formula & space group & case & theory & remark & surface energy per unit area [J m⁻²] \\
\hline
(101)-oriented Cu₂Tl₂S₃ surface & Pnma & - & r²SCAN & - & 0.22 \\
(114)-oriented scheelite-type lutetium orthovanadate surface & I4₁/a & - & r²SCAN & - & 1.02 \\
(001)-oriented Ti₃MnNd₃NaO₁₂ surface & P1 & - & r²SCAN & may be polar & 1.18 \\
Mg8Se7S & F-43m & (210) surface & r²SCAN & - & 0.81 \\